First-principles data

Compound & Symmetry & Case & Theory & Remark & Result \\
\hline
chromium molybdenum sulfide Cr2MoS6 & No. 12 & two-dimensional crystal, layer count 1 & PBE+D3(BJ) & - & density of electronic states g(E) within roughly 0.2 eV on either side of the Fermi level 0.570 states/eV per atom; spin polarization P close to the Fermi level 57.09 %; largest atomic spin magnetic moment 0.711 μ_B \\
MgPb & Pmma & (100) surface, 10.7 Å film & DFT-PBE & doubtful: the k-mesh, or the interpolation on it, may be too coarse & density of electronic states g(E) within roughly 0.2 eV on either side of the Fermi level 0.414 states/eV per atom \\